Simulation summary

Compound	Symmetry	Functional	Remark	ω$_{max}$(Γ) [cm^-1]
As1 In1 Zr2	R3m, rhombohedral	HSE06	without LO-TO splitting	279
Mo4 Nb1 Ta1	Cmmm, orthorhombic	PBEsol	without LO-TO splitting	271